Simulation summary

GeMn₅Si₂ (space group Amm2) by r2SCAN -> single-crystal elastic constant C44 71.8 GPa, single-crystal elastic constant C55 66.0 GPa, single-crystal elastic constant C66 69.1 GPa
CeMgRhRu (space group Pmmm) by r2SCAN -> mean net atomic charge of Ce from Bader analysis 1.11 e, mean net atomic charge of Mg from Bader analysis 1.55 e, mean net atomic charge of Ru from Bader analysis -1.25 e, mean net atomic charge of Rh from Bader analysis -1.41 e